YPd5Si2 (Immm) by r²SCAN -> yttrium 4d density of states at the Fermi energy per eV per yttrium atom 0.46, palladium 4d density of states at the Fermi energy per eV per palladium atom 0.27, silicon 3p density of states at the Fermi energy per eV per silicon atom 0.40
CdTaSbO6 (P-31c) by r²SCAN -> average Bader volume per Cd atom 14.9 Å^3, average Bader volume per Ta atom 9.1 Å^3, average Bader volume per Sb atom 8.9 Å^3, average Bader volume per O atom 13.8 Å^3
Mg4Pd3Pt (R-3m, rhombohedral) by r²SCAN -> average net Bader charge per Mg atom 1.60 e, average net Bader charge per Pd atom -1.43 e, average net Bader charge per Pt atom -2.09 e
TiTa14W (Cmmm, orthorhombic) by r²SCAN -> electric field gradient Vzz at Ti -0.44 ×10²¹ V/m², quadrupole asymmetry parameter for titanium 0.05, abs(CQ) for Ti 2.61 MHz, highest ν_NQR(Ti) 0.558 MHz
TiNbSnB (P-6m2, hexagonal) by r²SCAN -> optical absorption per unit volume of a small spherical particle in water between 400 and 700 nm 10 μm²/μm³, optical absorption per unit volume of a small spherical particle in water between 700 and 1350 nm 5.7 μm²/μm³
LaNp4O12 (C2/m) by HSE -> computed band gap Eg 1.98 eV
Cs2KSn2Cl7 (I4/mmm, tetragonal) by HSE -> computed smallest valence-to-conduction band separation at the same k-point 1.89 eV, computed band gap including spin-orbit coupling 1.66 eV, computed smallest direct gap including spin–orbit coupling (SOC) 1.66 eV
V3W2Mo3 (Immm, orthorhombic) by r²SCAN -> unscreened Drude plasma frequency ħω_p 6.27 eV, lowest principal unscreened plasma frequency 5.31 eV, lowest plasmon frequency 15.75 eV, quasi-static Q_LSPR (−ε1/ε2) at 633 nm 0.04, solar absorptance αs (opaque) 35 %, visible light transmittance of a 10 nm film 16 %
HoCuAs2 (P4/nmm) by r²SCAN -> average net Bader charge per Ho atom 1.68 e, average net Bader charge per Cu atom 0.11 e, average net Bader charge per As atom -0.89 e
Rb3WF6 (P4/mnc, tetragonal) by r²SCAN+U -> Rb 4p PDOS per atom integrated over occupied states 6.0, centre of gravity of the occupied Rb 4p states with respect to the top of the valence band -10.84 eV, W 5d PDOS per atom integrated over occupied states 3.8, centre of gravity of the occupied W 5d states with respect to the top of the valence band -2.49 eV, F 2p PDOS per atom integrated over occupied states 5.7, centre of gravity of the occupied F 2p states with respect to the top of the valence band -4.89 eV
Rb4Au2BiP (Amm2) by r²SCAN+rVV10 shifted to the HSE06 gap -> computed absorption onset relative to the band gap 0.45 eV, direct absorption edge (α = 10 μm⁻¹) 2.30 eV, optical absorption coefficient for vertical transitions at a wavelength of 589 nm 2.1 per μm, ideal solar cell efficiency for a 0.5 μm thick absorber with direct absorption only 21.4 %
Heusler Rh2MnAl by r²SCAN -> Fermi-level density of states 0.47 per eV per atom